1. monoclinic HfO₂(010) sandwiched between TiN(001) electrodes with an excess of 3.7 O atoms/nm², O atom (bonded to 3 Hf at 2.01 to 2.15 Å; 2.7 Å from the defect's centre; 4.3 Å into the monoclinic HfO2(010) from the electrode's outer plane) at N on O's site (2.1 Å into the monoclinic HfO2(010) from the electrode's outer plane) in a stack: LAK ΔSCF on r²SCAN geometries (remark: atoms' shifts narrowly missed their lab check; one small model of the interface; the shift's zero is unsure by a few tenths of an eV) ΔBE(O 1s) vs. the defect-free m-HfO₂(010) mean at 3–5.5 Å from the metal -0.43 eV
2. antipolar orthorhombic (Pbca) Hf0.75Zr0.25O2 with Ca on 3.12% of the cation sites and compensating vacancies on 1.56% of the O sites, stress-free, one quasi-random Hf23Zr8CaO63 cell: r²SCAN+rVV10 effective CN of O 3.4, average first-shell bond length of O 2.135 Å